Computed values

GeGaSbTe<sub>4</sub>, 2D slab by RPBE+SOC (remark: doubtful) → electron affinity 4.82 eV
ordered In<sub>0.75</sub>Ga<sub>0.25</sub>Te, 2D slab, +1.5% biaxial strain in its plane by HSE06@PBE → electron affinity 4.06 eV
ZrNBr, sheet, +2% biaxial strain in its plane by r²SCAN+rVV10 → electron affinity 4.71 eV
ZrAsBr, 2D slab, +2% biaxial strain in its plane by HSE06 (remark: doubtful) → electron affinity 4.25 eV
ordered HfTe<sub>0.5</sub>Se<sub>0.5</sub>S, 2D slab, +1% biaxial strain in its plane by PBEsol → electron affinity 5.02 eV
WMoS4, sheet, -1% biaxial strain in its plane by PBE → electron affinity 3.97 eV
InSbSeTe2, sheet by HSE06 (remark: doubtful) → electron affinity 4.69 eV
Y2Ge2S5, sheet by r2SCAN → electron affinity 5.67 eV
TeI, sheet, +1.5% biaxial strain in its plane by PBE+D3 → electron affinity 4.35 eV
Sn<sub>3</sub>MgO<sub>4</sub>, 2D slab by RPBE+D3(BJ) (remark: doubtful) → electron affinity 1.80 eV
stannous oxide (SnO), 2D slab by PBEsol → electron affinity 2.45 eV
GeSb<sub>2</sub>SeTe<sub>3</sub>, 2D slab, +2.4% uniaxial strain in its plane, at right angles to a shortest lattice vector by PBE0@PBE (remark: doubtful) → electron affinity 4.82 eV
HfZrS2Se2, sheet by r2SCAN → electron affinity 5.20 eV
HfSSe, 2D slab by r2SCAN → electron affinity 5.09 eV
ordered In<sub>0.75</sub>Ga<sub>0.25</sub>S, 2D slab by HSE03 (remark: doubtful) → electron affinity 4.17 eV
ordered W<sub>0.5</sub>Mo<sub>0.5</sub>Te<sub>2</sub>, 2D slab by PBE → electron affinity 3.73 eV
molybdenum ditelluride (MoTe<sub>2</sub>), 2D slab by RPBE → electron affinity 3.78 eV
ZrS2, sheet, -1.5% uniaxial strain along a shortest lattice vector by r2SCAN → electron affinity 5.28 eV
ordered Mg<sub>0.5</sub>Cd<sub>0.5</sub>Cl<sub>2</sub>, 2D slab by HSE06 → electron affinity 3.00 eV
SbAsN<sub>2</sub>, 2D slab, +1.5% biaxial strain in its plane by PBE → electron affinity 3.08 eV
Hf<sub>2</sub>ZrS<sub>3</sub>Se<sub>3</sub>, 2D slab, +2% uniaxial strain along a shortest lattice vector by PBE → electron affinity 5.06 eV
MoSSe, 2D slab by HSE06@PBE (remark: doubtful) → electron affinity 3.37 eV
tungsten dioxide (WO<sub>2</sub>), 2D slab by PBE → electron affinity 4.97 eV
bismuth(III) telluride (Bi<sub>2</sub>Te<sub>3</sub>), 2D slab by HSE03 → electron affinity 4.32 eV